Simulation summary

crystal, space group, case, theory, magnetic moment [μ_B/atom]
Ni2Si, Fm-3m, on the lattice of Ir2Si, r2SCAN, 0.13